DFT results

formula, symmetry, functional, μh in the basal plane at 300 K [cm²/Vs], "μh (∥ c, 300 K) [cm²/Vs]", average hole drift mobility in the plane of strain at 300 K [cm²/Vs], hole mobility μ⊥ at 300 K (perpendicular to the strain plane) [cm²/Vs]
B3N2As, #119, PBEsol on HSE06 bands + SOC, 123.0, 4.594, 123.0, 4.594